compound	symmetry	system	functional	remark	energy of formation [eV/atom]	measured
Ti2Cr2C3	R-3m	-	DFT (PBEsol)	-	-0.29	-
Ge8H26Al2N4	P-1	-	r2SCAN+rVV10	-	-0.02	-
V3Cr3Sb2	R32	-	SevenNet-l3i5 (machine-learned potential)	-	-0.08	-
PbMn2S6	P-31m	-	DFT (LDA)	not the ground state; doubtful: it includes the strain energy of another functional's geometry	-0.40	-
CoCu3Sn4	P4/mmm	-	MACE-MPA-0 (machine-learned potential)	doubtful: it relaxed to a cell whose proportions differ from the given one's by over 8%	0.19	-
Y3Sb2Se	Immm	-	DFT (r2SCAN)	-	-1.64	-
HfRhCuZn	I-4m2	-	DFT (r2SCAN)	-	-0.47	-
CuAgN2C2O2	P-1	P-1 ordering, 100% unlike pairs	DFT (LDA)	doubtful: it includes the strain energy of another functional's geometry	0.21	-
rock-salt hafnium(III) nitride	-	-	SOGGA11	-	-1.86	formation enthalpy -88.2 kcal/mol (B1, 298 K)
UCo4Al	F-43m	-	DFT (PBEsol)	-	-0.24	-
InAl4N2As3	I-4m2	-	DFT (r2SCAN)	-	-0.55	-
LaSH	P-6m2	-	WC	-	-1.64	-